DFT results

r2SCAN run on amorphous InGaZnO4 of low density (4.75 g/cm³), O atom (bonded to 2 In and 1 Ga; 2.50 Å from the defect) at an O vacancy (charge 0; the missing O was bonded to 2 In and 1 Ga; nearest metals Ga at 1.6 Å, In at 1.8 Å, In at 2.4 Å, Ga at 3.4 Å and In at 3.6 Å) (remark: such values missed their lab check; a learned potential made the glass) finished: C_Q(¹⁷O) = 5.59 MHz, asymmetry parameter η of the electric field gradient tensor = 0.25